- amorphous InGaZnO4 of low density (5.24 g/cm³), O atom (bonded to 1 Ga and 2 Zn; to 2 Ga and 2 Zn without the defect; 1.71 Å from the defect) at an O vacancy (charge 0; the missing O was bonded to 1 Ga and 2 Zn; nearest metals Ga at 1.6 Å, Zn at 1.7 Å, Zn at 2.1 Å, Zn at 2.9 Å and Ga at 3.0 Å): HSE06 on r²SCAN geometries (remark: such values missed their lab check; a learned potential made the glass; includes a lasting rearrangement of the glass; the sign means little, as η is near 1) C_Q(¹⁷O) -4.39 MHz